First-principles data

Within DFT-r2SCAN, a neutral vacant Pd site (Va_{Pd}) in Heusler ScPd2Ga (Pd-rich conditions) is found to have a formation enthalpy of 1.06 eV.

Within DFT-r2SCAN, a neutral O vacancy in SrLaMgRuO6 (Pc) (O-rich) is found to have a formation enthalpy of 4.18 eV.

A neutral B vacancy in LiB6C (Amm2) (B-rich) was studied in DFT-r2SCAN, where its formation enthalpy equals 4.70 eV.

A neutral vacant N site (Va_{N}) in K2 N2 Si1 (Ibam) (N-rich conditions) was studied in DFT-r2SCAN, where its formation enthalpy equals 4.38 eV.

Within DFT-r2SCAN, a neutral vacant N site (Va_{N}) in N8 Ti3 Y5 (R-3m) (N-rich conditions) is found to have a formation enthalpy of 3.14 eV.

Within DFT-r2SCAN, a neutral vacant Te site (Va_{Te}) in Ag2 Cu1 Ta1 Te4 (P-42m) (Te-rich conditions) is found to have a formation enthalpy of 2.85 eV.

A neutral N vacancy in NaSr4B3N6 (Im-3m) (N-rich) was studied in DFT-r2SCAN, where its formation enthalpy equals 3.72 eV.

A neutral Fe vacancy in FeIr3 (Pm-3m) (Fe-rich) was studied in DFT-r2SCAN, where its formation enthalpy equals 2.57 eV.